Calculated properties

Au4Ag7Sb (C2/m), (110) surface, 11.2 Å film; r²SCAN+D3(BJ); D(E) averaged from about 0.2 eV below to about 0.2 eV above E_F 0.258 states/eV per atom
Ta2Ru (I4/mmm, No. 139); WC; D(E) averaged from about 0.2 eV below to about 0.2 eV above E_F 0.893 states/eV per atom; mean carrier speed at the Fermi energy 3.827 10⁵ m/s
ordered W0.75Mo0.25 (I4/mmm, No. 139); hybrid DFT (HSE06); D(E) averaged from about 0.2 eV below to about 0.2 eV above E_F 0.343 states/eV per atom
Ti6Bi2N, (0001) film, about 14 Å thick (on the ordered crystal's own axes); DFT (PBEsol); D(E) averaged from about 0.2 eV below to about 0.2 eV above E_F 1.235 states/eV per atom
La2PdAl6 (P-3m1, No. 164), (10-10)-oriented surface, 21.0 Å thin film; DFT (PBEsol); D(E) averaged from about 0.2 eV below to about 0.2 eV above E_F 0.589 states/eV per atom
Y2ZnAl (P4/mmm); DFT (PBEsol); D(E) averaged from about 0.2 eV below to about 0.2 eV above E_F 0.604 states/eV per atom; mean carrier speed at the Fermi energy 3.355 10⁵ m/s; polycrystalline shear modulus in the Voigt-Reuss-Hill approximation 41.14 GPa; Young's modulus (Voigt–Reuss–Hill average) 102.7 GPa; second-order elastic constant C11 97.43 GPa; second-order elastic constant C12 49.22 GPa
IrSn4 (P4/nbm, No. 125), (100)-oriented surface, 6.3 Å thin film; hybrid DFT (HSE06); D(E) averaged from about 0.2 eV below to about 0.2 eV above E_F 0.461 states/eV per atom
TiPtSi2 (Pmn21, No. 31), (100)-oriented surface, 6.0 Å thin film; DFT (PBEsol); D(E) averaged from about 0.2 eV below to about 0.2 eV above E_F 0.622 states/eV per atom